Relaxed structures from a DFT study of interstitial H near the interface of pseudomorphic Al0.5Ga0.5N on GaN(0001)

They can include metastable forms and reference structures, such as a clean host or a free molecule. Learned potentials proposed many of the starting structures, and made any amorphous part.

A periodic cell (Al40Ga120HN160, net moment 1 μB), relaxed in r2SCAN:
321
Lattice="12.7344 0 0 0 11.0283 0 0 0 25.6158" pbc="T T T"
H 1.589 3.448 0.345
N 1.587 4.449 0.607
N 6.368 1.839 0.719
N 9.548 1.837 0.673
N -0.001 1.853 0.724
N 3.182 1.853 0.676
N 4.807 4.608 0.714
N 7.956 4.6 0.668
N 11.112 4.609 0.714
N 0.001 7.329 0.665
N 3.182 7.331 0.71
N 6.366 7.355 0.67
N 9.55 7.358 0.716
N 1.593 10.111 0.719
N 4.771 10.102 0.67
N 7.96 10.112 0.717
N 11.141 10.102 0.67
Ga 4.777 0.904 1.335
Ga 7.963 0.918 1.349
Ga 11.128 0.904 1.336
Ga 9.52 3.669 1.339
Ga 7.953 6.434 1.336
Ga 3.191 9.196 1.347
Ga 6.365 9.188 1.336
Ga 9.55 9.194 1.349
Ga 12.725 9.192 1.335
Ga 1.596 0.918 1.361
Ga 3.32 3.651 1.411
Ga 6.396 3.675 1.351
Ga 12.597 3.658 1.423
Ga 4.797 6.443 1.355
Ga 11.129 6.443 1.355
Ga 1.584 6.51 1.364
N 1.593 0.917 3.305
N 4.772 0.913 3.29
N 7.96 0.918 3.299
N 11.141 0.913 3.291
N 3.193 3.672 3.32
N 6.37 3.674 3.301
N 9.547 3.672 3.293
N 12.723 3.674 3.329
N 1.589 6.41 3.28
N 4.779 6.431 3.301
N 7.957 6.429 3.292
N 11.141 6.431 3.302
N -0.001 9.179 3.288
N 3.184 9.181 3.296
N 6.365 9.187 3.291
N 9.551 9.19 3.299
Ga 6.367 1.833 3.939
Ga 9.55 1.834 3.942
Ga 7.959 4.595 3.945
Ga 3.191 7.346 3.942
Ga 12.726 7.348 3.946
Ga 6.372 7.354 3.943
Ga 9.544 7.353 3.939
Ga 1.59 10.1 3.939
Ga 4.777 10.104 3.94
Ga 7.957 10.108 3.937
Ga 11.141 10.104 3.941
Ga 3.187 1.821 3.956
Ga 12.729 1.82 3.953
Ga 1.592 4.582 3.952
Ga 4.793 4.6 3.961
Ga 11.122 4.6 3.962
N 3.183 1.834 5.9
N 6.365 1.835 5.892
N 9.55 1.835 5.894
N 12.732 1.833 5.898
N 1.591 4.59 5.894
N 4.777 4.593 5.903
N 7.958 4.593 5.896
N 11.138 4.594 5.904
N 0.001 7.347 5.892
N 3.18 7.346 5.889
N 9.549 7.35 5.892
N 6.366 7.35 5.894
N 1.59 10.105 5.89
N 4.773 10.105 5.891
N 7.957 10.107 5.891
N 11.142 10.105 5.892
Ga 1.59 0.913 6.538
Ga 4.777 0.914 6.536
Ga 7.957 0.915 6.532
Ga 11.139 0.914 6.536
Ga 3.184 3.672 6.539
Ga 6.369 3.671 6.539
Ga 9.546 3.671 6.539
Ga 12.731 3.672 6.539
Ga 1.591 6.429 6.537
Ga 4.776 6.433 6.538
Ga 7.958 6.431 6.535
Ga 11.139 6.433 6.539
Ga -0.001 9.187 6.533
Ga 3.182 9.187 6.533
Ga 6.367 9.188 6.532
Ga 9.548 9.188 6.532
N 1.591 0.916 8.491
N 4.775 0.916 8.488
N 7.958 0.917 8.488
N 11.141 0.916 8.488
N -0.001 3.673 8.491
N 3.183 3.674 8.489
N 6.366 3.673 8.492
N 9.549 3.673 8.49
N 1.591 6.43 8.487
N 4.774 6.432 8.491
N 7.958 6.431 8.488
N 11.141 6.432 8.492
N -0.001 9.187 8.486
N 3.182 9.187 8.488
N 6.366 9.188 8.486
N 9.549 9.188 8.488
Ga 3.184 1.836 9.124
Ga 6.365 1.834 9.126
Ga 9.55 1.836 9.124
Ga 12.732 1.834 9.127
Ga 1.592 4.593 9.125
Ga 4.774 4.592 9.127
Ga 7.959 4.594 9.125
Ga 11.14 4.592 9.127
Ga 3.181 7.35 9.127
Ga 0 7.351 9.124
Ga 6.368 7.352 9.123
Ga 9.548 7.35 9.126
Ga 1.589 10.105 9.126
Ga 4.775 10.107 9.123
Ga 7.957 10.107 9.124
Ga 11.142 10.107 9.123
N 3.184 1.838 11.079
N 6.363 1.835 11.084
N 9.551 1.838 11.079
N 12.73 1.835 11.084
N 1.592 4.595 11.079
N 4.771 4.593 11.084
N 7.959 4.595 11.079
N 11.138 4.593 11.084
N 3.179 7.35 11.084
N 9.546 7.35 11.084
N 0.001 7.352 11.079
N 6.367 7.352 11.078
N 1.587 10.106 11.084
N 4.775 10.109 11.078
N 7.955 10.107 11.083
N 11.143 10.109 11.078
Ga 1.591 0.919 11.709
Ga 4.772 0.916 11.719
Ga 7.959 0.918 11.709
Ga 11.139 0.916 11.719
Ga -0.001 3.676 11.709
Ga 3.18 3.674 11.72
Ga 6.367 3.676 11.709
Ga 9.547 3.674 11.719
Ga 1.588 6.431 11.72
Ga 4.775 6.433 11.709
Ga 7.955 6.431 11.719
Ga 11.142 6.433 11.709
Ga 3.183 9.19 11.709
Ga 6.364 9.188 11.719
Ga 9.55 9.19 11.708
Ga 12.73 9.188 11.719
N 1.623 0.938 13.664
N 4.743 0.901 13.688
N 7.99 0.937 13.663
N 11.11 0.901 13.688
N 0.031 3.695 13.664
N 3.151 3.658 13.688
N 6.398 3.695 13.664
N 9.519 3.658 13.688
N 1.56 6.415 13.689
N 7.927 6.415 13.687
N 4.806 6.452 13.664
N 11.173 6.452 13.664
N 3.214 9.209 13.664
N 6.335 9.172 13.687
N 9.581 9.209 13.663
N 12.702 9.172 13.688
Ga 0 1.839 14.276
Al 3.183 1.838 14.265
Ga 6.368 1.839 14.275
Al 9.55 1.838 14.264
Al 1.591 4.595 14.265
Ga 4.776 4.596 14.276
Al 7.958 4.596 14.264
Ga 11.143 4.596 14.276
Al -0.001 7.353 14.265
Ga 3.184 7.353 14.276
Al 6.367 7.353 14.264
Ga 9.551 7.354 14.275
Ga 1.592 10.11 14.275
Al 4.775 10.11 14.264
Ga 7.959 10.11 14.275
Al 11.142 10.11 14.264
N 3.15 1.821 16.162
N 9.517 1.82 16.161
N 0.029 1.857 16.238
N 6.396 1.856 16.236
N 1.558 4.577 16.163
N 4.804 4.614 16.237
N 7.925 4.577 16.16
N 11.171 4.614 16.237
N 6.333 7.335 16.16
N 12.701 7.335 16.162
N 3.212 7.371 16.238
N 9.579 7.371 16.236
N 1.621 10.128 16.236
N 4.742 10.092 16.161
N 7.988 10.128 16.236
N 11.108 10.091 16.161
Al 1.595 0.923 16.795
Ga 4.767 0.916 16.799
Al 7.962 0.923 16.795
Ga 11.133 0.916 16.799
Al 0.003 3.68 16.797
Ga 3.175 3.673 16.8
Al 6.371 3.68 16.794
Ga 9.541 3.673 16.798
Ga 1.583 6.43 16.8
Al 4.779 6.438 16.794
Ga 7.95 6.43 16.799
Al 11.145 6.438 16.794
Al 3.187 9.195 16.795
Ga 6.359 9.187 16.799
Al 9.554 9.194 16.795
Ga 12.725 9.188 16.799
N 1.626 0.942 18.691
N 7.993 0.942 18.691
N 0.034 3.699 18.694
N 6.402 3.698 18.69
N 4.811 6.457 18.69
N 11.176 6.457 18.69
N 3.218 9.215 18.691
N 9.585 9.213 18.691
N 4.743 0.903 18.761
N 11.109 0.903 18.761
N 3.151 3.66 18.764
N 9.517 3.659 18.76
N 1.559 6.418 18.764
N 7.926 6.417 18.761
N 6.335 9.174 18.761
N 12.701 9.176 18.761
Ga 0.006 1.843 19.323
Al 3.179 1.836 19.323
Ga 6.375 1.845 19.325
Al 9.545 1.838 19.324
Al 1.587 4.595 19.324
Ga 4.785 4.603 19.321
Al 7.954 4.595 19.324
Ga 11.146 4.603 19.321
Ga 3.193 7.361 19.32
Al 6.364 7.353 19.324
Ga 9.556 7.36 19.324
Al 12.726 7.354 19.321
Ga 1.598 10.117 19.325
Al 4.772 10.11 19.325
Ga 7.966 10.116 19.325
Al 11.136 10.11 19.325
N 3.148 1.818 21.218
N 9.514 1.82 21.218
N 1.556 4.58 21.224
N 7.923 4.578 21.218
N 6.332 7.335 21.218
N 12.694 7.339 21.216
N 4.741 10.092 21.219
N 11.105 10.092 21.219
N 0.03 1.857 21.288
N 6.399 1.859 21.289
N 4.81 4.618 21.286
N 11.169 4.618 21.285
N 3.218 7.377 21.286
N 9.58 7.374 21.288
N 1.622 10.132 21.291
N 7.99 10.131 21.289
Ga 3.185 3.67 21.835
Al 12.729 3.679 21.839
Ga 1.583 6.446 21.828
Al 1.595 0.926 21.856
Ga 4.77 0.916 21.852
Al 7.963 0.924 21.856
Ga 11.13 0.916 21.852
Al 6.374 3.681 21.853
Ga 9.539 3.673 21.852
Al 4.783 6.44 21.851
Ga 7.95 6.431 21.853
Al 11.143 6.44 21.851
Al 3.189 9.2 21.853
Ga 6.36 9.188 21.853
Al 9.553 9.196 21.855
Ga 12.723 9.192 21.852
N 0.03 3.704 23.738
N 6.404 3.699 23.75
N 4.813 6.458 23.749
N 11.177 6.458 23.749
N 1.628 0.949 23.757
N 4.743 0.903 23.815
N 7.995 0.943 23.751
N 11.107 0.903 23.816
N 3.152 3.664 23.802
N 9.515 3.658 23.813
N 1.558 6.439 23.8
N 7.924 6.416 23.814
N 3.22 9.217 23.752
N 6.333 9.173 23.814
N 9.586 9.214 23.75
N 12.699 9.176 23.816
Al 1.589 4.629 24.265
Al 3.189 1.839 24.381
Ga 6.375 1.843 24.382
Al 9.545 1.839 24.39
Ga 12.73 1.843 24.374
Ga 4.787 4.603 24.373
Al 7.956 4.598 24.386
Ga 11.14 4.603 24.373
Ga 3.197 7.364 24.368
Al 6.367 7.356 24.388
Ga 9.552 7.36 24.38
Al 12.725 7.358 24.377
Ga 1.596 10.117 24.381
Al 4.776 10.11 24.387
Ga 7.963 10.115 24.382
Al 11.136 10.11 24.387

A periodic cell (Al40Ga120HN160, net moment 1 μB), relaxed in r2SCAN:
321
Lattice="12.7344 0 0 0 11.0283 0 0 0 25.6158" pbc="T T T"
N 0 1.816 0.718
N 3.18 1.841 0.678
N 6.368 1.843 0.722
N 9.548 1.838 0.679
N 1.593 4.602 0.664
N 4.778 4.598 0.721
N 7.957 4.594 0.674
N 11.142 4.6 0.715
N 3.19 7.356 0.722
N 6.366 7.354 0.675
N 9.549 7.353 0.722
N 12.732 7.354 0.673
N 1.596 10.107 0.721
N 4.774 10.113 0.676
N 7.959 10.113 0.722
N 11.135 10.104 0.673
Ga 4.774 0.918 1.344
Ga 0.006 3.693 1.349
Ga 3.182 3.678 1.344
Ga 9.54 3.675 1.346
Ga 1.588 6.442 1.347
Ga 7.949 6.43 1.344
Ga 6.361 9.188 1.343
Ga 12.727 9.186 1.347
Ga 1.626 0.912 1.381
Ga 7.957 0.923 1.357
Ga 11.105 0.903 1.371
Ga 6.372 3.681 1.356
Ga 4.785 6.438 1.356
Ga 11.146 6.446 1.36
Ga 3.199 9.192 1.363
Ga 9.545 9.189 1.362
N 1.595 0.919 3.312
N 4.773 0.919 3.296
N 7.96 0.921 3.304
N 11.138 0.916 3.306
N 0.002 3.672 3.288
N 3.181 3.676 3.294
N 6.369 3.678 3.304
N 9.549 3.675 3.296
N 1.589 6.433 3.296
N 4.777 6.435 3.304
N 7.956 6.432 3.296
N 11.145 6.434 3.304
N 3.186 9.192 3.307
N 6.365 9.19 3.296
N 9.551 9.191 3.306
N 12.732 9.19 3.297
Ga 3.189 1.842 3.95
Ga 6.365 1.839 3.942
Ga 12.733 1.837 3.945
Ga 1.593 4.596 3.942
Ga 4.775 4.596 3.941
Ga 7.958 4.597 3.945
Ga 11.141 4.594 3.939
Ga 0.001 7.353 3.947
Ga 3.184 7.351 3.943
Ga 6.368 7.354 3.945
Ga 9.547 7.351 3.943
Ga 1.591 10.104 3.948
Ga 4.777 10.111 3.946
Ga 7.956 10.11 3.943
Ga 9.546 1.841 3.95
Ga 11.142 10.105 3.951
N 3.183 1.84 5.898
N 6.365 1.839 5.894
N 9.549 1.839 5.899
N 12.733 1.839 5.894
N 1.589 4.595 5.892
N 4.774 4.596 5.894
N 7.958 4.596 5.896
N 11.142 4.595 5.891
N -0.001 7.353 5.896
N 3.182 7.353 5.895
N 6.366 7.354 5.896
N 9.549 7.352 5.895
N 1.59 10.109 5.897
N 4.774 10.111 5.897
N 7.957 10.11 5.895
N 11.142 10.11 5.899
Ga 1.591 0.92 6.535
Ga 4.775 0.92 6.536
Ga 7.956 0.919 6.536
Ga 11.141 0.92 6.536
Ga 3.183 3.678 6.534
Ga 6.365 3.677 6.534
Ga 9.55 3.678 6.535
Ga 12.733 3.677 6.535
Ga 1.591 6.434 6.534
Ga 4.774 6.434 6.534
Ga 7.958 6.434 6.534
Ga 11.141 6.433 6.534
Ga -0.001 9.19 6.538
Ga 3.183 9.19 6.535
Ga 6.366 9.191 6.535
Ga 9.548 9.19 6.536
N 1.59 0.92 8.491
N 4.774 0.92 8.489
N 7.958 0.92 8.492
N 11.142 0.92 8.489
N -0.001 3.677 8.491
N 3.182 3.678 8.488
N 6.366 3.677 8.49
N 9.55 3.678 8.488
N 1.591 6.434 8.488
N 4.774 6.434 8.49
N 7.958 6.434 8.488
N 11.142 6.434 8.49
N -0.001 9.191 8.49
N 3.182 9.191 8.491
N 6.366 9.191 8.489
N 9.55 9.191 8.492
Ga 3.184 1.84 9.123
Ga 6.365 1.839 9.125
Ga 9.551 1.84 9.123
Ga 12.732 1.839 9.126
Ga 1.592 4.597 9.123
Ga 4.773 4.596 9.125
Ga 7.959 4.597 9.122
Ga 11.14 4.596 9.126
Ga 0 7.353 9.123
Ga 3.181 7.352 9.125
Ga 6.367 7.354 9.122
Ga 9.549 7.352 9.125
Ga 1.59 10.11 9.126
Ga 4.776 10.111 9.123
Ga 7.957 10.11 9.125
Ga 11.142 10.111 9.123
N 3.184 1.841 11.079
N 6.363 1.838 11.085
N 9.552 1.841 11.079
N 12.73 1.839 11.085
N 1.592 4.598 11.079
N 4.771 4.595 11.084
N 7.96 4.598 11.079
N 11.139 4.595 11.085
N 0 7.355 11.08
N 3.179 7.352 11.085
N 6.368 7.355 11.079
N 9.547 7.352 11.085
N 1.587 10.11 11.085
N 4.776 10.112 11.079
N 7.955 10.11 11.085
N 11.143 10.112 11.08
Ga 1.591 0.922 11.709
Ga 4.771 0.92 11.719
Ga 7.959 0.922 11.708
Ga 11.139 0.92 11.719
Ga 0 3.679 11.709
Ga 3.18 3.676 11.719
Ga 6.367 3.679 11.708
Ga 9.547 3.676 11.719
Ga 1.588 6.433 11.719
Ga 4.775 6.436 11.707
Ga 7.955 6.434 11.718
Ga 11.142 6.435 11.709
Ga 3.183 9.193 11.708
Ga 6.363 9.191 11.718
Ga 9.551 9.193 11.708
Ga 12.731 9.191 11.719
N 1.622 0.94 13.666
N 4.743 0.904 13.689
N 7.99 0.94 13.665
N 11.111 0.904 13.69
N 0.031 3.696 13.666
N 3.151 3.66 13.69
N 6.398 3.697 13.664
N 9.519 3.66 13.689
N 1.56 6.417 13.69
N 7.927 6.417 13.688
N 4.806 6.454 13.664
N 11.174 6.453 13.665
N 3.214 9.211 13.665
N 6.335 9.175 13.688
N 9.582 9.211 13.665
N 12.702 9.175 13.69
Ga 0 1.841 14.277
Al 3.183 1.841 14.265
Ga 6.367 1.841 14.274
Al 9.55 1.841 14.265
Al 1.591 4.597 14.265
Ga 4.776 4.598 14.274
Al 7.958 4.597 14.263
Ga 11.143 4.598 14.276
Al -0.001 7.354 14.264
Ga 3.184 7.355 14.274
Al 6.366 7.355 14.262
Ga 9.551 7.355 14.274
Ga 1.592 10.113 14.275
Al 4.775 10.112 14.263
Ga 7.959 10.113 14.274
Al 11.142 10.112 14.264
N 3.149 1.822 16.164
N 9.518 1.822 16.164
N 0.029 1.859 16.242
N 6.396 1.858 16.237
N 1.557 4.578 16.165
N 4.804 4.615 16.237
N 7.925 4.578 16.162
N 11.172 4.614 16.241
N 6.333 7.336 16.16
N 12.7 7.336 16.162
N 3.212 7.372 16.237
N 9.579 7.372 16.237
N 1.621 10.131 16.239
N 4.742 10.094 16.161
N 7.987 10.13 16.236
N 11.108 10.094 16.163
Al 1.595 0.925 16.798
Ga 4.767 0.918 16.798
Al 7.962 0.924 16.794
Ga 11.134 0.918 16.801
Al 0.003 3.682 16.799
Ga 3.176 3.675 16.8
Al 6.37 3.681 16.794
Ga 9.542 3.675 16.799
Ga 1.584 6.432 16.798
Al 4.779 6.438 16.793
Ga 7.949 6.431 16.796
Al 11.145 6.439 16.794
Al 3.188 9.196 16.793
Ga 6.358 9.188 16.797
Al 9.553 9.196 16.793
Ga 12.726 9.188 16.796
N 1.625 0.943 18.699
N 7.993 0.944 18.692
N 0.035 3.7 18.701
N 6.402 3.699 18.691
N 4.812 6.456 18.689
N 11.176 6.457 18.692
N 3.22 9.215 18.69
N 9.583 9.214 18.689
N 4.742 0.905 18.762
N 11.11 0.904 18.77
N 3.151 3.661 18.765
N 9.518 3.661 18.765
N 1.56 6.419 18.762
N 7.925 6.417 18.759
N 6.334 9.175 18.759
N 12.701 9.174 18.76
Ga 0.006 1.845 19.326
Al 3.181 1.84 19.326
Ga 6.373 1.846 19.325
Al 9.543 1.839 19.325
Al 1.59 4.599 19.325
Ga 4.784 4.604 19.324
Al 7.952 4.596 19.324
Ga 11.146 4.606 19.324
Ga 3.195 7.36 19.319
Al 6.362 7.354 19.323
Ga 9.553 7.359 19.319
Al 12.729 7.353 19.321
Ga 1.599 10.112 19.32
Al 4.772 10.112 19.322
Ga 7.963 10.118 19.322
Al 11.136 10.105 19.32
N 3.146 1.822 21.225
N 9.514 1.821 21.224
N 1.556 4.584 21.224
N 7.923 4.577 21.219
N 6.332 7.336 21.217
N 12.698 7.337 21.217
N 4.742 10.096 21.216
N 11.103 10.084 21.216
N 0.029 1.86 21.314
N 6.397 1.86 21.289
N 4.807 4.617 21.289
N 11.175 4.62 21.297
N 3.222 7.375 21.282
N 9.575 7.373 21.281
N 1.623 10.125 21.287
N 7.986 10.134 21.286
Al 1.602 0.915 21.84
Ga 11.123 0.905 21.831
Al 0.005 3.687 21.827
Ga 1.589 6.448 21.845
Al 11.141 6.452 21.848
Al 3.197 9.195 21.845
Al 9.542 9.191 21.847
Ga 12.724 9.188 21.85
Ga 4.769 0.918 21.857
Al 7.958 0.924 21.858
Ga 3.179 3.678 21.852
Al 6.371 3.681 21.855
Ga 9.539 3.676 21.852
Al 4.784 6.439 21.854
Ga 7.946 6.43 21.853
Ga 6.357 9.188 21.855
N 1.655 0.898 23.745
N 0.041 3.923 23.734
N 4.82 6.454 23.75
N 11.162 6.504 23.744
N 3.248 9.211 23.741
N 9.553 9.2 23.742
N 11.065 0.84 23.804
N 4.738 0.909 23.817
N 7.993 0.947 23.754
N 3.147 3.668 23.816
N 6.403 3.696 23.75
N 9.518 3.66 23.816
N 7.918 6.409 23.814
N 1.581 6.477 23.806
N 6.331 9.175 23.815
N 12.696 9.181 23.817
Al 3.189 1.849 24.404
Ga 6.37 1.846 24.39
Al 9.534 1.842 24.405
Ga 4.795 4.603 24.39
Al 7.944 4.594 24.396
Al 1.672 4.704 24.398
Ga 11.067 4.693 24.397
Ga 3.222 7.372 24.391
Al 6.365 7.355 24.396
Ga 9.526 7.364 24.391
Al 12.731 7.364 24.396
Ga 1.639 10.04 24.393
Al 11.091 10.038 24.397
Al 4.784 10.119 24.398
Ga 7.95 10.12 24.391
Ga 12.731 1.359 24.49
H 0.079 3.221 24.47

A periodic cell (Al40Ga120HN160, net moment 1 μB), relaxed in r2SCAN:
321
Lattice="12.7344 0 0 0 11.0283 0 0 0 25.6158" pbc="T T T"
H 2.189 2.412 0.354
N 3.055 1.905 0.608
N 0.011 1.827 0.724
N 9.541 1.841 0.67
N 6.346 1.851 0.71
N 1.607 4.584 0.677
N 4.806 4.621 0.713
N 7.963 4.598 0.671
N 11.151 4.589 0.719
N 3.187 7.349 0.718
N 12.727 7.338 0.669
N 6.37 7.365 0.669
N 9.553 7.354 0.718
N 1.583 10.072 0.714
N 4.752 10.124 0.665
N 7.955 10.118 0.716
N 11.136 10.107 0.673
Ga 7.966 0.925 1.347
Ga 11.12 0.913 1.335
Ga 9.548 3.675 1.337
Ga 1.58 6.437 1.337
Ga 7.957 6.435 1.336
Ga 11.142 6.429 1.349
Ga 6.366 9.191 1.335
Ga 9.55 9.193 1.348
Ga 12.705 9.161 1.338
Ga 1.504 0.806 1.423
Ga 4.835 0.878 1.364
Ga 0.003 3.678 1.362
Ga 6.388 3.693 1.355
Ga 3.234 3.808 1.411
Ga 4.795 6.463 1.352
Ga 3.182 9.178 1.355
N 1.584 0.909 3.329
N 4.754 0.929 3.28
N 7.95 0.925 3.295
N 11.135 0.919 3.29
N 0.003 3.675 3.307
N 3.188 3.686 3.32
N 6.368 3.682 3.301
N 9.547 3.676 3.291
N 1.587 6.432 3.291
N 4.777 6.438 3.301
N 7.953 6.436 3.291
N 11.141 6.433 3.3
N 3.179 9.19 3.302
N 6.356 9.198 3.288
N 9.546 9.194 3.298
N 12.726 9.187 3.293
Ga 6.366 1.848 3.942
Ga 9.545 1.841 3.94
Ga 7.963 4.602 3.942
Ga 11.137 4.596 3.94
Ga 3.18 7.349 3.942
Ga 12.728 7.35 3.944
Ga 6.369 7.359 3.942
Ga 9.547 7.354 3.936
Ga 4.767 10.105 3.946
Ga 7.954 10.112 3.936
Ga 11.136 10.11 3.941
Ga 3.172 1.844 3.952
Ga 12.715 1.841 3.953
Ga 1.58 4.604 3.957
Ga 4.791 4.608 3.962
Ga 1.583 10.088 3.962
N 3.178 1.84 5.894
N 6.359 1.839 5.889
N 9.545 1.839 5.891
N 12.728 1.839 5.899
N 1.588 4.597 5.901
N 4.774 4.599 5.903
N 7.956 4.597 5.893
N 11.139 4.595 5.892
N 3.18 7.353 5.894
N 6.364 7.356 5.893
N 9.547 7.353 5.89
N 12.731 7.352 5.894
N 1.586 10.106 5.904
N 4.77 10.114 5.892
N 7.954 10.112 5.888
N 11.138 10.11 5.893
Ga 1.585 0.919 6.539
Ga 4.771 0.921 6.537
Ga 7.954 0.919 6.532
Ga 11.135 0.918 6.536
Ga 3.181 3.679 6.539
Ga 6.367 3.677 6.538
Ga 9.547 3.677 6.533
Ga 12.728 3.678 6.539
Ga 1.588 6.437 6.538
Ga 4.773 6.439 6.539
Ga 7.957 6.436 6.532
Ga 11.137 6.433 6.533
Ga 3.181 9.189 6.54
Ga 6.365 9.194 6.533
Ga 9.545 9.191 6.531
Ga 12.726 9.188 6.538
N 1.589 0.919 8.491
N 4.772 0.92 8.487
N 7.955 0.92 8.487
N 11.139 0.919 8.488
N 3.181 3.676 8.489
N 6.365 3.676 8.491
N 9.548 3.676 8.486
N 12.731 3.676 8.492
N 1.59 6.434 8.49
N 4.773 6.435 8.492
N 7.956 6.434 8.486
N 11.139 6.433 8.489
N 3.181 9.19 8.492
N 6.364 9.192 8.486
N 9.547 9.191 8.487
N 12.73 9.19 8.49
Ga 3.181 1.839 9.125
Ga 6.364 1.838 9.126
Ga 9.548 1.839 9.122
Ga 12.729 1.837 9.127
Ga 1.59 4.596 9.125
Ga 4.772 4.595 9.127
Ga 7.958 4.597 9.123
Ga 11.138 4.595 9.126
Ga 3.18 7.352 9.129
Ga 6.367 7.354 9.123
Ga 9.547 7.352 9.124
Ga 12.732 7.352 9.124
Ga 1.587 10.108 9.127
Ga 4.774 10.111 9.124
Ga 7.955 10.109 9.124
Ga 11.139 10.11 9.123
N 3.183 1.839 11.079
N 6.362 1.836 11.084
N 9.55 1.839 11.078
N 12.729 1.836 11.084
N 1.591 4.596 11.079
N 4.771 4.594 11.084
N 7.959 4.596 11.078
N 11.137 4.594 11.084
N -0.001 7.353 11.079
N 3.179 7.351 11.086
N 6.367 7.354 11.078
N 9.546 7.351 11.082
N 1.587 10.108 11.084
N 4.775 10.111 11.079
N 7.954 10.108 11.082
N 11.142 10.11 11.078
Ga 1.59 0.92 11.71
Ga 4.771 0.918 11.72
Ga 7.958 0.919 11.709
Ga 11.137 0.918 11.719
Ga 3.179 3.675 11.72
Ga 6.367 3.677 11.709
Ga 9.546 3.675 11.719
Ga 12.733 3.677 11.709
Ga 1.587 6.432 11.72
Ga 4.775 6.434 11.709
Ga 7.955 6.432 11.719
Ga 11.141 6.434 11.709
Ga 3.183 9.191 11.71
Ga 6.363 9.189 11.719
Ga 9.549 9.191 11.708
Ga 12.729 9.189 11.719
N 1.623 0.937 13.665
N 4.743 0.901 13.689
N 7.99 0.937 13.664
N 11.111 0.9 13.688
N 0.031 3.694 13.664
N 3.152 3.657 13.689
N 6.398 3.694 13.664
N 9.519 3.657 13.687
N 1.56 6.414 13.688
N 7.927 6.415 13.687
N 4.807 6.451 13.664
N 11.173 6.451 13.663
N 3.215 9.208 13.664
N 6.335 9.172 13.688
N 9.582 9.208 13.663
N 12.702 9.172 13.688
Ga 0 1.838 14.276
Al 3.183 1.838 14.265
Ga 6.368 1.838 14.276
Al 9.55 1.838 14.264
Al 1.591 4.594 14.265
Ga 4.776 4.595 14.276
Al 7.959 4.595 14.264
Ga 11.143 4.595 14.275
Al -0.001 7.352 14.264
Ga 3.184 7.352 14.275
Al 6.367 7.352 14.264
Ga 9.551 7.353 14.275
Ga 1.592 10.11 14.276
Al 4.775 10.109 14.265
Ga 7.96 10.109 14.275
Al 11.142 10.109 14.264
N 3.151 1.818 16.163
N 9.518 1.818 16.161
N 0.03 1.854 16.238
N 6.397 1.854 16.237
N 1.559 4.575 16.162
N 4.805 4.611 16.237
N 7.927 4.575 16.161
N 11.172 4.611 16.236
N 6.335 7.332 16.16
N 12.701 7.332 16.161
N 3.213 7.368 16.236
N 9.581 7.369 16.236
N 1.621 10.126 16.238
N 4.743 10.089 16.162
N 7.989 10.126 16.236
N 11.109 10.089 16.161
Al 1.596 0.92 16.797
Ga 4.768 0.914 16.799
Al 7.964 0.92 16.795
Ga 11.135 0.913 16.799
Al 0.004 3.678 16.795
Ga 3.176 3.671 16.8
Al 6.373 3.678 16.794
Ga 9.544 3.671 16.799
Ga 1.584 6.428 16.799
Al 4.78 6.435 16.794
Ga 7.952 6.428 16.799
Al 11.147 6.434 16.796
Al 3.188 9.191 16.794
Ga 6.361 9.184 16.798
Al 9.555 9.191 16.796
Ga 12.726 9.184 16.799
N 1.628 0.938 18.694
N 7.997 0.938 18.691
N 0.036 3.695 18.691
N 6.405 3.696 18.69
N 4.812 6.453 18.69
N 11.178 6.452 18.692
N 3.22 9.208 18.69
N 9.587 9.209 18.691
N 4.745 0.899 18.764
N 11.111 0.899 18.761
N 3.153 3.656 18.764
N 9.521 3.656 18.762
N 1.56 6.414 18.761
N 7.929 6.413 18.761
N 6.338 9.17 18.76
N 12.702 9.169 18.761
Ga 0.006 1.842 19.323
Al 3.181 1.834 19.324
Ga 6.38 1.843 19.32
Al 9.549 1.835 19.325
Al 1.587 4.592 19.323
Ga 4.787 4.6 19.321
Al 7.958 4.592 19.325
Ga 11.151 4.598 19.326
Al 6.365 7.348 19.324
Al 12.73 7.348 19.325
Ga 3.192 7.354 19.323
Ga 9.56 7.355 19.326
Ga 1.599 10.109 19.321
Al 4.773 10.102 19.32
Ga 7.968 10.112 19.325
Al 11.139 10.105 19.325
N 3.151 1.815 21.224
N 9.518 1.817 21.219
N 1.556 4.574 21.218
N 7.928 4.574 21.218
N 6.335 7.33 21.218
N 12.7 7.329 21.219
N 4.742 10.082 21.215
N 11.108 10.087 21.219
N 0.031 1.855 21.288
N 6.405 1.857 21.286
N 4.812 4.615 21.286
N 11.177 4.611 21.291
N 3.217 7.368 21.288
N 9.584 7.369 21.29
N 1.623 10.121 21.286
N 7.992 10.126 21.289
Al 1.59 0.913 21.839
Ga 4.781 0.906 21.828
Ga 3.179 3.68 21.835
Al 7.969 0.92 21.853
Ga 11.134 0.911 21.852
Al 0.006 3.676 21.856
Al 6.377 3.68 21.851
Ga 9.545 3.67 21.854
Ga 1.584 6.429 21.852
Al 4.783 6.437 21.853
Ga 7.954 6.427 21.854
Al 11.148 6.433 21.856
Al 3.188 9.189 21.851
Ga 6.363 9.182 21.851
Al 9.556 9.19 21.856
Ga 12.724 9.181 21.852
N 1.63 0.931 23.738
N 6.408 3.698 23.749
N 4.814 6.455 23.75
N 3.22 9.209 23.749
N 4.762 0.888 23.799
N 7.999 0.94 23.75
N 11.11 0.897 23.816
N 0.044 3.692 23.757
N 3.158 3.655 23.802
N 9.521 3.656 23.815
N 1.561 6.412 23.815
N 7.927 6.413 23.814
N 11.18 6.45 23.752
N 6.334 9.17 23.814
N 9.587 9.21 23.752
N 12.699 9.167 23.814
Al 3.21 1.819 24.266
Ga 0.002 1.833 24.374
Ga 6.383 1.845 24.368
Al 9.55 1.838 24.387
Al 1.596 4.598 24.381
Ga 4.789 4.602 24.372
Al 7.963 4.596 24.389
Ga 11.151 4.596 24.383
Al 12.73 7.346 24.387
Ga 3.192 7.353 24.38
Al 6.369 7.351 24.386
Ga 9.558 7.354 24.383
Ga 1.595 10.102 24.373
Al 4.774 10.1 24.376
Ga 7.966 10.112 24.38
Al 11.138 10.104 24.39
